Calculated properties

Ni2O(AsO4) (space group C2/c) was studied in r2SCAN+U (remark: the magnetic order is undecided), where its magnetization M equals 0.4 μB per atom.

Within r2SCAN+U, MgMo2O5 (space group Cmcm, no. 63) is found to have a magnetization M of 0.0 μB per atom.

AgZnAlO3 (space group P4/nmm, no. 129) was studied in r2SCAN, where its magnetization M equals 0.0 μB per atom.

Within r2SCAN+rVV10, NaSbSe2 (space group C2/c, no. 15) is found to have a magnetization M of 0.0 μB per atom.

CaSi2Sb (space group P4/nmm) was studied in r2SCAN, where its magnetization M equals 0.0 μB per atom.

Ni2PdF6 (space group P4_2/mnm, no. 136) was studied in r2SCAN+U, where its magnetization M equals 0.0 μB per atom.

ZnGeSiO5 (space group Pc, no. 7) was studied in r2SCAN, where its magnetization M equals 0.0 μB per atom.

InMo3N5 (space group Cmcm, no. 63) was studied in r2SCAN (remark: the magnetic order is undecided), where its magnetization M equals 0.1 μB per atom.

Within r2SCAN+U, Mg3Ti2O6 (space group C2/m, no. 12) is found to have a magnetization M of 0.0 μB per atom.

Within r2SCAN+U, CsFe3W2O11 (space group P321, no. 150) is found to have a magnetization M of 0.0 μB per atom.

ScCo2Tl (space group Pmma) was studied in PBEsol (remark: the magnetic order is undecided), where its magnetization M equals 0.5 μB per atom.

MoSe (space group C2/m) was studied in r2SCAN, where its magnetization M equals 0.0 μB per atom.

Within r2SCAN, ScV2Ge (space group Cmcm) is found to have a magnetization M of 0.0 μB per atom.

Within r2SCAN+rVV10, Ta2WO7 (space group P2_1/c, no. 14) is found to have a magnetization M of 0.0 μB per atom.

Within HSE06, La2WO6 (space group Pmn21) is found to have a magnetization M of 0.0 μB per atom.

Within r2SCAN+rVV10, Na2AgGaBi2 (space group P3m1, no. 156) is found to have a magnetization M of 0.0 μB per atom.